At the scalar-relativistic ωB97M-V level, an isolated pair of neutral Li and Mg atoms (lowest electronic state found, relative to the separate atoms) (remark: not checked against measurements) shows a pair interaction energy at an interatomic distance of 0.05 Å of 7510.0 eV, a pair interaction energy at an interatomic distance of 0.07 Å of 4828.3 eV, a pair interaction energy at an interatomic distance of 0.1 Å of 2909.5 eV, a pair interaction energy at an interatomic distance of 0.125 Å of 2057.3 eV, a pair interaction energy at an interatomic distance of 0.15 Å of 1517.2 eV and a pair interaction energy at an interatomic distance of 0.2 Å of 901.8 eV.

According to scalar-relativistic Hartree-Fock, an isolated pair of neutral Be and In atoms (lowest electronic state found, relative to the separate atoms) (remark: not checked against measurements) has a pair interaction energy at an interatomic distance of 0.4 Å of 796.1 eV, a pair interaction energy at an interatomic distance of 0.45 Å of 585.6 eV, a pair interaction energy at an interatomic distance of 0.5 Å of 444.2 eV, a pair interaction energy at an interatomic distance of 0.6 Å of 269.5 eV, a pair interaction energy at an interatomic distance of 0.7 Å of 163.2 eV and a pair interaction energy at an interatomic distance of 0.8 Å of 100.1 eV.

At the scalar-relativistic r2SCAN level, an isolated neutral Li–Li atom pair (lowest state found, referenced to the free atoms) (remark: not checked against measurements) shows a pair interaction energy at an interatomic distance of 1.2 Å of 3.906 eV, a pair interaction energy at an interatomic distance of 1.3 Å of 3.168 eV, a pair interaction energy at an interatomic distance of 1.4 Å of 2.519 eV, a pair interaction energy at an interatomic distance of 1.5 Å of 1.904 eV, a pair interaction energy at an interatomic distance of 1.6 Å of 1.370 eV and a pair interaction energy at an interatomic distance of 1.8 Å of 0.513 eV.

At the scalar-relativistic MP2 level, the strontium–silver neutral-atom pair in isolation (lowest state found, referenced to the free atoms) (remark: not checked against measurements) shows a pair interaction energy at an interatomic distance of 0.45 Å of 3603.9 eV, a pair interaction energy at an interatomic distance of 0.5 Å of 2607.8 eV, a pair interaction energy at an interatomic distance of 0.6 Å of 1483.1 eV, a pair interaction energy at an interatomic distance of 0.7 Å of 894.3 eV, a pair interaction energy at an interatomic distance of 0.8 Å of 542.1 eV and a pair interaction energy at an interatomic distance of 0.9 Å of 327.4 eV.

At the scalar-relativistic PBE0 level, an isolated pair of neutral S and Ti atoms (lowest electronic state found, relative to the separate atoms) (remark: not checked against measurements) shows a pair interaction energy at an interatomic distance of 0.15 Å of 12023.6 eV, a pair interaction energy at an interatomic distance of 0.2 Å of 6896.4 eV, a pair interaction energy at an interatomic distance of 0.25 Å of 4414.2 eV, a pair interaction energy at an interatomic distance of 0.3 Å of 2965.5 eV, a pair interaction energy at an interatomic distance of 0.35 Å of 2021.8 eV and a pair interaction energy at an interatomic distance of 0.4 Å of 1425.7 eV.

At the scalar-relativistic Hartree-Fock level, the aluminum–scandium neutral-atom pair in isolation (lowest state found, referenced to the free atoms) (remark: not checked against measurements) shows a pair interaction energy at an interatomic distance of 1.6 Å of 9.197 eV, a pair interaction energy at an interatomic distance of 1.8 Å of 4.830 eV, a pair interaction energy at an interatomic distance of 2 Å of 2.319 eV, a pair interaction energy at an interatomic distance of 2.2 Å of 0.969 eV and a pair interaction energy at an interatomic distance of 2.4 Å of 0.315 eV.

According to scalar-relativistic Hartree-Fock, the selenium–lead neutral-atom pair in isolation (lowest state found, referenced to the free atoms) (remark: not checked against measurements) has a pair interaction energy at an interatomic distance of 0.35 Å of 9579.3 eV, a pair interaction energy at an interatomic distance of 0.4 Å of 6625.1 eV, a pair interaction energy at an interatomic distance of 0.45 Å of 4681.4 eV, a pair interaction energy at an interatomic distance of 0.5 Å of 3335.1 eV, a pair interaction energy at an interatomic distance of 0.6 Å of 1791.3 eV and a pair interaction energy at an interatomic distance of 0.7 Å of 1043.6 eV.

According to scalar-relativistic PBE0, the strontium–tin neutral-atom pair in isolation (lowest state found, referenced to the free atoms) (remark: not checked against measurements) has a pair interaction energy at an interatomic distance of 0.3 Å of 11152.1 eV, a pair interaction energy at an interatomic distance of 0.35 Å of 7646.0 eV, a pair interaction energy at an interatomic distance of 0.4 Å of 5318.1 eV, a pair interaction energy at an interatomic distance of 0.45 Å of 3766.5 eV, a pair interaction energy at an interatomic distance of 0.5 Å of 2759.2 eV and a pair interaction energy at an interatomic distance of 0.6 Å of 1593.4 eV.